First-principles data

crystal  system  theory  remark  result
clean (0001) surface of ruthenium  reaction RuO4 → RuO3* + O* at a full inhibitor layer of aniline (bound by aniline → C6H6N* + ½ H2; 1.9 per nm²), surface cell area 1.57 nm², p = 10 Pa  transition-state theory on optB88-vdW//r2SCAN+rVV10  not checked against measurements; an upper limit; with estimated vibrations  log10 of the net rate per site in s⁻¹ at 150 °C, for this reaction in the absence of competing ones 4.3; log10 of the net rate per site in s⁻¹ at 250 °C, for this reaction in the absence of competing ones 4.3; log10 of the net rate per site in s⁻¹ at 350 °C, for this reaction in the absence of competing ones 4.2
amorphous Al2O3 surface bearing 7.2 OH groups per nm²  reaction O-H* + MoO2Cl2 → O-MoO2Cl* + HCl at a full inhibitor layer of (diethylamino)trimethylsilane (bound by SiMe3(NEt2) + H* → SiC3H9* + C4H11N; 2.7 per nm²), surface cell area 1.11 nm², p = 10 Pa  transition-state theory on rev-vdW-DF2//r2SCAN+rVV10  not checked against measurements; one patch of a glass that a learned potential made; the slab has a lower form; with estimated vibrations  log10 of the net rate per site in s⁻¹ at 250 °C, for this reaction in the absence of competing ones -4.2; log10 of the net rate per site in s⁻¹ at 400 °C, for this reaction in the absence of competing ones -3.6; log10 of the net rate per site in s⁻¹ at 550 °C, for this reaction in the absence of competing ones -3.1
amorphous Si3N4 with surface densities of 4.3 NH2 and 4.3 NH per nm²  reaction butanal → C4H8O* (in which the surface's Si-N bond parts), surface cell area 1.16 nm², p = 10 Pa  transition-state theory on rev-vdW-DF2//r2SCAN+rVV10  this method missed its lab check on sticking probabilities; its edge-sharing tetrahedra may be unusually reactive; one patch of a glass that a learned potential made; the product can fall back, so it assumes a further step that takes 1 s; the slab has a lower form  log10 of the net rate per site in s⁻¹ at 150 °C, for this reaction in the absence of competing ones -4.2; log10 of the net rate per site in s⁻¹ at 250 °C, for this reaction in the absence of competing ones -3.7; log10 of the net rate per site in s⁻¹ at 350 °C, for this reaction in the absence of competing ones -4.0; log10 of the net rate per site in s⁻¹ at 450 °C, for this reaction in the absence of competing ones -5.4
amorphous SiO2 surface bearing 4.1 OH groups per nm²  reaction [C2H2N3]* + MoO2Cl2 → Cl* + [C2H2N3]MoO2Cl at a full inhibitor layer of 1,2,4-triazole (bound by triazole + OH* → C2H2N3* + H2O; 3.4 per nm²), surface cell area 1.45 nm², p = 10 Pa  transition-state theory on rev-vdW-DF2//r2SCAN+rVV10  not checked against measurements; from a constrained structure, not a true saddle; one patch of a glass that a learned potential made; the slab has a lower form; with estimated vibrations  log10 of the net rate per site in s⁻¹ at 250 °C, for this reaction in the absence of competing ones -9.0; log10 of the net rate per site in s⁻¹ at 400 °C, for this reaction in the absence of competing ones -7.0; log10 of the net rate per site in s⁻¹ at 550 °C, for this reaction in the absence of competing ones -5.7
amorphous HfO2 surface bearing 6.7 OH groups per nm²  reaction O-H* + HfCp2Me2 → O-Hf(C5H5)2Me* + CH4 (HfCp2Me2 = bis(cyclopentadienyl)dimethylhafnium), surface cell area 1.19 nm², p = 10 Pa  transition-state theory on r2SCAN+rVV10  this method missed its lab check on sticking probabilities; one patch of a glass that a learned potential made  log10 of the net rate per site in s⁻¹ at 150 °C, for this reaction in the absence of competing ones 2.2; log10 of the net rate per site in s⁻¹ at 250 °C, for this reaction in the absence of competing ones 1.4; log10 of the net rate per site in s⁻¹ at 350 °C, for this reaction in the absence of competing ones 0.7; log10 of the net rate per site in s⁻¹ at 450 °C, for this reaction in the absence of competing ones 0.3
clean (110) surface of tungsten  reaction LaCp3 → C15H14La* + H* (by C-H scission; LaCp3 = tris(cyclopentadienyl)lanthanum), surface cell area 1.13 nm², p = 10 Pa  transition-state theory on optB88-vdW//r2SCAN+rVV10  r2SCAN+rVV10 missed its lab check on sticking probabilities; crowded by its periodic images; the adsorbed molecule has a nearly broken bond  log10 of the net rate per site in s⁻¹ at 150 °C, for this reaction in the absence of competing ones 4.1; log10 of the net rate per site in s⁻¹ at 250 °C, for this reaction in the absence of competing ones 4.1; log10 of the net rate per site in s⁻¹ at 350 °C, for this reaction in the absence of competing ones 4.1; log10 of the net rate per site in s⁻¹ at 450 °C, for this reaction in the absence of competing ones 4.0
bare TiN(100) slab  reaction [C4H9S]* + MoCl5 → Cl* + [C4H9S]MoCl4* at a full inhibitor layer of butanethiol (bound by BuSH → C4H9S* + ½ H2; 5.6 per nm²), surface cell area 1.78 nm², p = 10 Pa  transition-state theory on r2SCAN+rVV10  not checked against measurements; from a constrained structure, not a true saddle; in the adsorbed product the ligand only bridges to the surface; other bonds change too; the adsorbed precursor is ionized, so this holds only at about one per cell; the product can fall back, so it assumes a further step that takes 1 s; the reference layer relaxed to a lower form; the top may be a constrained point on the way into the layer; with estimated vibrations  log10 of the net rate per site in s⁻¹ at 250 °C, for this reaction in the absence of competing ones -16.3; log10 of the net rate per site in s⁻¹ at 400 °C, for this reaction in the absence of competing ones -16.0; log10 of the net rate per site in s⁻¹ at 550 °C, for this reaction in the absence of competing ones -15.8
clean (111) surface of copper  reaction Hf(OtBu)4 → C16H35HfO4* + H* (by C-H scission; Hf(OtBu)4 = tetrakis(tert-butoxo)hafnium) at a full inhibitor layer of butylphosphonic acid (bound by BuPO3H2 → PC4H10O3* + ½ H2; 5.4 per nm²), less one molecule per cell,, surface cell area 1.48 nm², p = 10 Pa  transition-state theory on rev-vdW-DF2//r2SCAN+rVV10  not checked against measurements; a surface atom is drawn up, over an unknown barrier; from a constrained structure, not a true saddle; the final products' energy is unknown; the inhibitors move aside, over an unknown barrier; the reference layer relaxed to a lower form; with estimated vibrations  log10 of the net rate per site in s⁻¹ at 150 °C, for this reaction in the absence of competing ones -38.3; log10 of the net rate per site in s⁻¹ at 250 °C, for this reaction in the absence of competing ones -32.1; log10 of the net rate per site in s⁻¹ at 350 °C, for this reaction in the absence of competing ones -27.8